Relaxed structures from a DFT study of the reaction Cu(hfac)(cod)* → Cu(cyclo[CH2CH2CHCHCH2CHCHCH])(hfac)* + H* on Al-terminated θ-CuAl2(001) precovered with 1.6 hfac per nm²

They can include metastable forms and reference structures, such as a clean host or a free molecule. Learned potentials proposed many of the starting structures, and made any amorphous part.

A slab (Al80C15Cu30F18H3O6), relaxed in rev-vdW-DF2 with the first 60 atoms held:
152
Lattice="13.5152 0 0 0 13.5152 0 0 0 27.5" pbc="T T F"
Al 2.275 0.068 6
Al 5.474 0.428 6
Al 13.447 2.275 6
Al 3.131 2.635 6
Al 7.681 2.771 6
Al 10.88 3.131 6
Al 5.338 4.978 6
Al 8.537 5.338 6
Al 13.087 5.474 6
Al 2.771 5.834 6
Al 10.744 7.681 6
Al 0.428 8.041 6
Al 4.978 8.177 6
Al 8.177 8.537 6
Al 2.635 10.384 6
Al 5.834 10.744 6
Al 10.384 10.88 6
Al 0.068 11.24 6
Al 8.041 13.087 6
Al 11.24 13.447 6
Cu 0 0 7.218
Cu 9.461 1.352 7.218
Cu 5.406 2.703 7.218
Cu 1.352 4.055 7.218
Cu 10.812 5.406 7.218
Cu 6.758 6.758 7.218
Cu 2.703 8.109 7.218
Cu 12.164 9.461 7.218
Cu 8.109 10.812 7.218
Cu 4.055 12.164 7.218
Al 3.987 0.924 8.435
Al 7.186 1.284 8.435
Al 11.736 1.419 8.435
Al 1.419 1.779 8.435
Al 9.393 3.627 8.435
Al 12.591 3.987 8.435
Al 3.627 4.122 8.435
Al 6.826 4.482 8.435
Al 1.284 6.33 8.435
Al 4.482 6.69 8.435
Al 9.033 6.826 8.435
Al 12.232 7.186 8.435
Al 6.69 9.033 8.435
Al 9.889 9.393 8.435
Al 0.924 9.529 8.435
Al 4.122 9.889 8.435
Al 12.096 11.736 8.435
Al 1.779 12.096 8.435
Al 6.33 12.232 8.435
Al 9.529 12.591 8.435
Cu 0 0 9.653
Cu 9.461 1.352 9.653
Cu 5.406 2.703 9.653
Cu 1.352 4.055 9.653
Cu 10.812 5.406 9.653
Cu 6.758 6.758 9.653
Cu 2.703 8.109 9.653
Cu 12.164 9.461 9.653
Cu 8.109 10.812 9.653
Cu 4.055 12.164 9.653
Al 7.697 2.842 10.733
Al 10.392 10.921 10.728
Al 2.293 0.131 10.755
Al 5.527 0.415 10.819
Al 13.443 2.283 10.82
Al 3.123 2.682 10.839
Al 10.907 3.13 10.815
Al 5.28 5.001 10.768
Al 13.111 5.512 10.768
Al 0.451 8.077 10.843
Al 4.949 8.208 10.803
Al 0.137 11.197 10.829
Al 11.229 13.437 10.797
Al 8.535 5.4 10.86
Al 2.738 5.864 10.899
Al 10.741 7.693 10.906
Al 8.202 8.545 10.9
Al 5.823 10.786 10.858
Al 8.057 13.066 10.907
Al 2.732 10.363 10.973
Cu 2.694 8.131 12.038
Cu 9.455 1.329 12.102
Cu 5.382 2.68 12.133
Cu 6.735 6.784 12.12
Cu 12.177 9.455 12.138
Cu 4.073 12.217 12.121
Cu 13.509 13.466 12.123
Cu 1.349 4.104 12.171
Cu 10.789 5.438 12.173
Cu 8.027 10.849 12.193
Al 7.172 1.301 13.011
Al 9.268 3.633 12.982
Al 12.521 6.999 13.02
Al 6.409 9.088 12.967
Al 11.869 11.792 12.997
Al 1.819 12.125 13.038
Al 3.838 0.966 13.067
Al 11.733 1.412 13.107
Al 1.355 1.785 13.139
Al 12.572 3.917 13.082
Al 3.683 4.239 13.082
Al 6.757 4.489 13.093
Al 9.918 9.597 13.104
Al 4.504 6.737 13.287
Al 8.932 6.665 13.365
Al 0.761 9.166 13.431
Al 9.402 12.654 13.423
Al 1.59 6.349 13.513
Al 6.026 11.966 13.528
Al 4.008 9.438 13.987
O 1.403 10.786 14.187
O 6.891 13.486 14.293
O 9.6 8.215 14.368
O 3.901 7.7 14.788
O 8.195 5.929 14.865
C 8.117 13.092 15.044
C 2.515 7.369 15.142
C 2.361 9.994 15.067
O 5.752 11.188 15.145
C 1.666 8.64 15.208
F 8.341 1.956 15.277
C 9.789 8.175 15.742
F 10.651 10.377 15.684
C 8.473 0.755 15.947
F 12.086 8.754 15.94
C 7.894 11.93 15.938
H 0.953 8.603 16.043
C 6.804 11.14 15.988
C 8.304 6.278 16.134
F 2.895 12.085 16.083
F 3.276 5.447 16.329
C 10.803 9.126 16.262
C 2.435 10.816 16.332
F 9.756 0.671 16.37
C 2.554 6.598 16.445
F 6.208 5.311 16.625
C 9.131 7.3 16.578
F 6.237 8.908 16.57
H 8.68 11.765 16.675
F 1.287 6.239 16.807
F 1.22 10.973 16.933
F 7.691 0.873 17.041
C 7.488 5.431 17.071
C 6.668 10.1 17.079
F 7.985 4.161 17.153
F 3.256 10.243 17.228
F 3.086 7.287 17.482
H 9.261 7.436 17.649
F 10.754 9.281 17.589
F 7.845 9.866 17.714
F 5.78 10.475 18.022
F 7.457 5.936 18.32
